Calculated properties

1. intermediate in the aqueous cleavage of the Ga-Sb bond of Ga(OH)2(H2O)-SbH2 (a cluster model of GaSb) by water, 3 further explicit waters, in pure water, hydrolysis; at this point: with the bond whole and no new group other than water on the metal: ωB97M-V/SMD//B3LYP-D4 Ga–Sb(leaving group) Wiberg bond index 0.65, IAO partial charge of the central Ga 1.16 e, intrinsic atomic orbital (IAO) charge of the departing antimony 0.64 e